First-principles data

An inhibitor layer of butylphosphonic acid (bound by BuPO3H2 → PC4H10O3* + ½ H2) on bare Ru(0001) (1.57 nm² cell, 0.6 molecules per nm²) was studied in r2SCAN+rVV10, where its average oxygen–ruthenium distance for the bonds that attach the adsorbate to the surface equals 2.10 angstrom, its Bader charge of the largest adsorbed moiety of a molecule, averaged over the molecules equals -0.60 e and its μ_cell(inhibited) − μ_cell(uninhibited), positive for the positive end outward equals 0.69 e Å.